Calculated properties

[r2SCAN meta-GGA] NbW2MoSe8 (P3m1): density of states within about 0.4 eV of the Fermi level = 0.204 states/eV per atom